{"formula": "InGaAl2O6", "sg": "Cm", "xc": "PBEsol+D3(BJ)", "remark": "doubtful: it includes the strain energy of another functional's geometry", "energy of mixing from GaAlO3 and InAlO3 in the Cm structure [meV/atom]": -9.363}